As DB (AsGaIn back-bonded) near Al$_2$O$_3$/In$_{0.5}$Ga$_{0.5}$As(001) with As termination, 1.4 Å into the In0.5Ga0.5As from interface 2, the lower As-terminated (001) face of In0.5Ga0.5As against Al2O3, total charge +1, reaction: As-H + H on an anion → bare As + H2 / r²SCAN (remark: one path at one site in one model; the bonds that change differ from those named; not checked against measurements) / initial state energy (E$_{IS}$) with respect to the isolated neutral DB, gaseous H$_2$ and a hole at the In$_{0.5}$Ga$_{0.5}$As valence band edge: 0.18 eV / E$_{TS}$ relative to isolated DB⁰ + H$_2$(g) + h⁺ at the In$_{0.5}$Ga$_{0.5}$As VBM: 1.05 eV